DFT results

La2Ir9Pb3B4 [P6/mmm]
functional: r2SCAN
formation energy from the elements: -0.45 eV per atom

Zr2Ag [I4/mmm]
functional: r2SCAN
ρ: 7.55 g/cm^3
energy above the convex hull of competing phases: -16 meV/atom
cohesive energy: 4.85 eV per atom
density of states at the Fermi level: 0.53 per eV per atom

NaHoF4 [P3]
functional: r²SCAN+rVV10
remark: 4f moments left out
net magnetization: 0.00 Bohr magnetons per atom

BiAuS2 [P3121]
functional: r²SCAN+D4
volume per atom: 24.8 Å³ per atom